First-principles data

Compound & Space group & System & Method & Remark & Result \\
\hline
amorphous indium gallium zinc oxide with an atomic ratio of In:Ga:Zn = 1:2:1 & - & O atom (bonded to 1 In and 3 Ga; to 2 Ga without the defect; 2.67 Å from the defect) at interstitial H (charge -1; as H on metal; nearest metals Ga at 1.6 Å, Ga at 2.7 Å, Ga at 2.9 Å, Zn at 3.2 Å and Zn at 3.4 Å) & DFT-r2SCAN & not checked against measurements; a learned potential made the glass; usually not the lowest form at this charge; without the cell's charged background, about 0.2 eV higher per unit of positive charge; with the core hole its sign may differ & initial-state contribution to the O 1s binding energy shift from the average over O atoms in the defect-free film 0.12 eV; ΔE$_B$(O 1s, initial state) with respect to the same site in the defect-free cell -0.10 eV \\
amorphous indium gallium zinc oxide with an atomic ratio of In:Ga:Zn = 1:1:4 & - & Ga atom (with a share of the trapped electrons; neighbours O at 1.91, 1.93 and 1.95 Å; nearest metal Zn at 2.52 Å; 2.56 Å from the defect) at interstitial H (charge -1; as a hydroxyl; nearest metals Zn at 2.4 Å, Ga at 2.6 Å, Zn at 2.6 Å, Ga at 2.7 Å and Zn at 2.8 Å) & LAK on r²SCAN geometries & such values missed their lab check; a learned potential made the glass; the structure isn't a minimum in HSE06; it may ionize in a larger cell; metals trap two of the electrons, and in HSE06 such forms are almost never as stable as charge +1; includes a lasting rearrangement of the glass & nuclear quadrupole coupling constant C_Q of ⁷¹Ga -28.0 MHz; quadrupole asymmetry parameter η 0.44 \\
rhombohedral Bi2Te3 & R-3m & W on Bi's site & DFT-HSE06 & spin-orbit coupling matters here, and is left out; less sure for a partly filled d or f shell; this method missed its lab check & transition level ε(0/+) measured from the VBM 0.17 eV; transition level ε(0/+) measured down from the CBM 0.69 eV \\
SrO termination of the clean tetragonal SrTiO$_3$(001) surface & - & etch step SF6(g) → 2 F (each on 2 Sr) + SF4 (on 1 Sr), where the SF4 is held only through its F, with no bond from its S to the surface (SF6 breaking its S-F bond), cell area 1.21 nm² & rev-vdW-DF2//r²SCAN+rVV10 & not checked against measurements & E$_{ads}$ before reaction (negative = bound) -0.20 eV; product energy with respect to the separated reactants -1.27 eV \\